First-principles data

Q: What does GGA-PBEsol give for Mg6Te5Se in C2/m?
A: The compression modulus is 52 GPa.

Task: estimate the r2SCAN meta-GGA result for V_Sb[0] in ZrRh8Sb2 in Immm (33-atom simulation cell).
Answer: average outward breathing displacement of the defect's nearest neighbours -0.125 angstrom and maximum atomic displacement in the host lattice 0.275 angstrom

Q: What does r²SCAN+D3(BJ) give for Ta2Se3S3 in Pm?
A: The density ρ is 7.134 g/cm3, the average nearest-neighbor distance is 2.524 angstrom, the unit cell dimension a is 9.679 angstrom, the unit-cell parameter b is 3.443 angstrom, the length of lattice vector c is 10.14 angstrom and the conventional-cell β is 106.8 °.

Q: What does HSE06 hybrid DFT give for a (110) slab of CaAlSi in I41md (slab thickness = 13.4 Å)?
A: The E_vac − E_F is 3.65 eV.